{"formula": "H-covered GaN(0001), with one Sc atom in the nearest like top site that isn't bonded to the site", "case": "reaction H* + H* → H2(g) (recombinative desorption) at two neighbouring top atoms (Ga-H and Ga-H), H on three top atoms in four, 1.05 nm² cell", "xc": "r²SCAN+rVV10", "remark": "not checked against measurements; includes a rearrangement after desorption", "desorption energy of the gaseous product [eV]": -0.80}
{"formula": "amorphous In-Zn oxide (In:Zn = 1:2)", "case": "O atom (bonded to 4 Zn; 3.14 Å from the defect) at an O vacancy with one H 3.9 Å away (charge -1; as H on metal; the missing O was bonded to 1 In and 3 Zn; the metals nearest to the vacant site are In at 1.7 Å, Zn at 1.8 Å, In at 2.4 Å, In at 2.5 Å and Zn at 3.2 Å)", "xc": "DFT-r2SCAN", "remark": "not checked against measurements; a learned potential made the glass; it may ionize in a larger cell; metals trap two of the electrons, and in HSE06 such forms are almost never as stable as charge +1; includes a lasting rearrangement of the glass; without the cell's charged background, about 0.2 eV higher per unit of positive charge; with the core hole its sign may differ", "initial-state O 1s binding-energy shift (relative to its element's mean in the defect-free film) [eV]": -0.13, "initial-state O 1s binding-energy shift (relative to the same atom without the defect) [eV]": 0.05}
{"formula": "hydroxylated monoclinic ZrO2(-111), with 4.5 bridging OH per nm²", "case": "reaction O-H* + AlCl3 → O-AlCl2* + HCl (first ligand exchange), 1.33 nm² cell", "xc": "r²SCAN+rVV10", "remark": "includes a rearrangement of the surface", "zero-point correction to the adsorption energy before reaction [eV]": 0.04}
{"formula": "CaTiO3/CaZrO3 superlattice (perovskite structure, (111) orientation)", "case": "1 and 1 cation planes in turn, stress-free", "xc": "DFT-PBEsol", "remark": "not checked against measurements", "energy relative to 0.5 perovskite CaTiO3 + 0.5 perovskite CaZrO3 [meV per formula unit]": 61.0}